Computed values

Formula & Symmetry & Theory & Result \\
\hline
orthorhombic Fr$_3$CsCuBr$_3$ & Amm2 & GGA-PBEsol & theoretical density 4.740 g/cc; mean nearest-neighbour distance 3.610 Å; lattice parameter a 5.150 Å; lattice constant b 14.54 Å; cell parameter along the c axis 10.34 Å; avg. distance from Fr to its 6 NNs 3.651 Å \\
monoclinic HfTiSi$_2$ & C2 & r²SCAN & theoretical density 7.374 g/cc; mean nearest-neighbour distance 2.512 Å; avg. distance from Ti to its 7 NNs 2.693 Å; avg. distance from Hf to its 7 NNs 2.700 Å \\